Q: What does AM05 give for AgKO₂ in C2/c, #15 (+0.5% biaxial strain in the (001) plane)?
A: The calculated minimum direct energy gap is 1.509 eV.

Q: What does HISS give for LiScBaSSe₂ in Cmcm, #63?
A: The calculated minimum direct energy gap is 2.793 eV.

Task: estimate the DFT (r2SCAN) result for wurtsalt ZrZnN₂ (at 2.5 GPa).
Answer: cell length a 3.268 Å, c 5.259 Å, ρ 6.303 g cm⁻³, average nearest-neighbor distance 2.029 Å, distance from nitrogen to the closest atom in its first coordination shell 1.930 Å and longest N–neighbour distance in the first coordination sphere 2.325 Å

Q: What does r2SCAN+D3(BJ)-ATM give for CuS in P6₃mc, #186 (+2.4% biaxial strain in the (0001) plane, other dimensions held)?
A: The density of states within about 0.4 eV of the Fermi energy is 0.815 states/eV per atom, the E_strained − E_unstrained is 12.16 meV atom⁻¹ and the average of the two in-plane principal stresses (tension taken as positive) is 4.465 GPa.

Q: What does rVV10 give for CdZn₃At₈ in P-3m1, #164?
A: The E_f is -0.51 eV atom⁻¹.

Task: estimate the DFT (PBEsol) result for VMoS₄ in P-6m2, #187 (remark: doubtful: it includes the strain energy of another functional's geometry).
Answer: E_f -0.98 eV atom⁻¹

Task: estimate the DFT (r2SCAN) result for Sn₂AsS in R-3m, #166 (-3.6% uniaxial strain along [11-20]).
Answer: V/N 23.6 Å^3/atom

Q: What does MACE-MPA-0 (machine-learned potential) give for CaCl2-type RuO₂ in Pnnm, #58?
A: The ω_max(Γ) of the simulation cell is 571.5 1/cm.

Task: estimate the hybrid DFT (HSE06) result for SnLi₂GeS₄ in I-42m, #121.
Answer: calculated band gap 2.43 eV

Q: What does hybrid DFT (HSE06) give for AuPtZn₂Ba in I4mm, #107?
A: The lowest optical-branch frequency at the BZ center (negative for an imaginary mode) is 57.04 1/cm.

Q: What does DFT (PBEsol) give for GaSc₅N₆ in Pmmm, #47?
A: The E_f is -1.72 eV atom⁻¹.

Q: What does DFT (PBEsol) give for LiIBr2 in P63/mmc (-1% uniaxial strain along [1-100])?
A: The V/N is 30.1 Å^3/atom.